polar orthorhombic (Pca21) HfO2 with Er on 6.25% of the cation sites and compensating vacancies on 1.56% of the O sites, (001) film with εxx = εyy = 0% in the film plane, one Hf30Er2O63 SQS supercell, all polar units switched together via the tetragonal phase by DFT-PBEsol (remark: the same calculation in r2SCAN+rVV10 missed its lab check; the tetragonal structure is no minimum here, so the path may pass by others; real films switch at far lower fields) -> forward-switching intrinsic Ec, from the steepest gradient of the energy–polarization path 14.2 MV/cm, intrinsic coercive field from the maximum slope of the switching path, backward 12.6 MV/cm
Zr at the Σ19 (116) symmetric tilt grain boundary about [1-10] in bcc Mo, 0.61 nm² per solute atom by RPBE (remark: the same calculation in r2SCAN missed its lab check) -> solute segregation energy to the lowest-energy site from a substitutional site in bulk Mo (negative if bound) -1.35 eV